DFT results

decomposition of adsorbed CCHCHCCHC(C)O to adsorbed CCHCHCCHCO and adsorbed atomic carbon on the Rh(211) surface by rev-vdW-DF2 (remark: this method missed its lab check) -> activation barrier from the adsorbed reactant 0.66 eV
reaction Al(Me-amd)* → Al* + Me-amd* on Ir(111), Me-amd: N,N'-dimethylacetamidinate by r²SCAN+rVV10//rev-vdW-DF2 (remark: the same calculation in rev-vdW-DF2 missed its lab check) -> activation barrier from the adsorbed reactant 0.79 eV
bond scission of adsorbed Al(CH$_3$)$_3$I that gives Al(CH$_3$)$_2$I* and CH$_3$* on the Al-terminated (110) surface of Al$_3$Ta by r²SCAN+rVV10//rev-vdW-DF2 (remark: the same calculation in rev-vdW-DF2 missed its lab check; only an estimate, as no saddle converged) -> activation barrier from the adsorbed reactant 0.54 eV
the reaction cyclo[CH(SiI2)CHCHCHCH]* → (Cp)* + SiI2* on Si-terminated NbSi2(10-12) by rev-vdW-DF2 (remark: this method missed its lab check; a bond is so stretched that an adsorbate may be little more than its pieces; further bonds break past the saddle) -> activation barrier from the adsorbed reactant 1.13 eV
the reaction SiH3Cl* → SiH3* + Cl* on Co/Si-terminated CoSi(100) by optB88-vdW//rev-vdW-DF2 (remark: the same calculation in rev-vdW-DF2 missed its lab check; it probably has a faster way to split) -> activation barrier from the adsorbed reactant 0.38 eV, energy of the transition state relative to the gas-phase reactant -1.11 eV
CH$_2$OH* → HCHO* + H* on Ni(111) by RPBE//rev-vdW-DF2 -> activation barrier from the adsorbed reactant 0.75 eV
AlCl2I* → AlClI* + Cl* on Al/Ir-terminated IrAl(110) by RPBE//rev-vdW-DF2 (remark: the saddle has no imaginary mode on a rigid slab; the saddle is mainly another motion than the bond's breaking) -> activation barrier from the adsorbed reactant 0.49 eV, energy of the transition state relative to the gas-phase reactant -1.08 eV
reaction Mo((CH3)3CN)2(CH3NCH2)(N(CH3)2)* → Mo((CH3)3CN)2(N(CH3)2)* + CH3NCH2* on Si-terminated Mo3Si(110) by r²SCAN+rVV10//rev-vdW-DF2 (remark: the same calculation in rev-vdW-DF2 missed its lab check; the barrier may be too low, as DFT didn't follow the whole path) -> activation barrier from the adsorbed reactant 0.38 eV
CH$_2$* dissociation into CH* and H* on the Si-terminated C49-TiSi$_2$(021) surface (a < c < b) by RPBE//rev-vdW-DF2 -> activation barrier from the adsorbed reactant 0.87 eV
the reaction WOCl* → WCl* + O* on W(110) by r²SCAN+rVV10//rev-vdW-DF2 (remark: the same calculation in rev-vdW-DF2 missed its lab check) -> activation barrier from the adsorbed reactant 0.92 eV
the reaction cyclo[C(C(C)(CH2))CCHC(CH3)(O)CHCH]* → cyclo[C(C(C)(CH2))CCC(CH3)(O)CHCH]* + H* on Ru(10-11) by rev-vdW-DF2 (remark: this method missed its lab check) -> activation barrier from the adsorbed reactant 0.60 eV
dissociation of adsorbed Al(CH$_3$)BrCl into Al(CH$_3$)Cl* and Br* on Al-terminated Al$_3$Ti(110) by r²SCAN+rVV10//rev-vdW-DF2 (remark: the same calculation in rev-vdW-DF2 missed its lab check; the top lies below the separated reactants or products) -> activation barrier from the adsorbed reactant 0.14 eV, energy of the transition state relative to the gas-phase reactant -1.77 eV
Ti(NH)Cl* dissociation into TiCl* and NH* on the N/Ti-terminated TiN(100) surface by rev-vdW-DF2 (remark: this method missed its lab check; the saddle has no imaginary mode on a rigid slab) -> activation barrier from the adsorbed reactant 2.67 eV
the reaction CH3F* → CH3* + F* on Si-terminated PtSi(011) (axes b < a < c) by optB88-vdW//rev-vdW-DF2 (remark: the same calculation in rev-vdW-DF2 missed its lab check) -> activation barrier from the adsorbed reactant 0.34 eV, energy of the transition state relative to the gas-phase reactant 0.08 eV
the reaction Mo(N(CH3)2)3(NH3)* → Mo(N(CH3)2)3* + NH3* on Mo/N-terminated β-Mo2N(001) by r²SCAN+rVV10//rev-vdW-DF2 (remark: the same calculation in rev-vdW-DF2 missed its lab check) -> activation barrier from the adsorbed reactant 0.79 eV
reaction Al(CH3CH(CH2)CH3)I* → Al(CH3CH(CH2)CH3)* + I* on Al-terminated θ-CuAl2(001) by rev-vdW-DF2 (remark: this method missed its lab check) -> activation barrier from the adsorbed reactant 0.28 eV
dissociation of adsorbed CH$_3$CH into CH$_2$CH* and H* on Al-terminated RuAl(100) by rev-vdW-DF2 (remark: this method missed its lab check) -> activation barrier from the adsorbed reactant 0.88 eV
Al(iPr-amd)(CH$_3$)$_2$* → Al(CH$_3$)$_2$* + iPr-amd* on Al/Co-terminated CoAl(110), iPr-amd: N,N'-diisopropylacetamidinate by rev-vdW-DF2 (remark: this method missed its lab check) -> activation barrier from the adsorbed reactant 0.10 eV, energy of the transition state relative to the gas-phase reactant -1.26 eV
Al(iPr-amd)(C$_2$H$_5$)* → Al(C$_2$H$_5$)* + iPr-amd* on Al/Ni-terminated NiAl(110), iPr-amd: N,N'-diisopropylacetamidinate by rev-vdW-DF2 (remark: this method missed its lab check) -> activation barrier from the adsorbed reactant 1.06 eV
dissociation of Ti(CH$_3$CH(CH$_2$)CH$_3$)F$_3$* into TiF$_3$* and CH$_3$CH(CH$_2$)CH$_3$* on Al-terminated γ-TiAl(110) by optB88-vdW//rev-vdW-DF2 (remark: the same calculation in rev-vdW-DF2 missed its lab check) -> activation barrier from the adsorbed reactant 0.99 eV
CH$_3$CHCH* → CH$_2$CHCH* + H* on Cu(111) by optB88-vdW//rev-vdW-DF2 (remark: the same calculation in rev-vdW-DF2 missed its lab check) -> activation barrier from the adsorbed reactant 1.24 eV
reaction Ta((CH3)3CN)(NH3)* → Ta((CH3)3CN)(NH2)* + H* on N-terminated ε-TaN(10-11) by rev-vdW-DF2 (remark: this method missed its lab check) -> activation barrier from the adsorbed reactant 0.58 eV
the reaction Rh(acac)3* → Rh(acac)2* + acac* on Si-terminated MnP-type RhSi(011) (axes b < a < c), acac: acetylacetonate by rev-vdW-DF2 (remark: this method missed its lab check; the path may rise further; only an estimate, as no saddle converged) -> activation barrier from the adsorbed reactant 0.61 eV, energy of the transition state relative to the gas-phase reactant -1.09 eV
loss of a C atom from CCCC* to the Al/Rh-terminated RhAl(110) surface, leaving CCC* + C* by optB88-vdW//rev-vdW-DF2 (remark: the same calculation in rev-vdW-DF2 missed its lab check) -> activation barrier from the adsorbed reactant 2.27 eV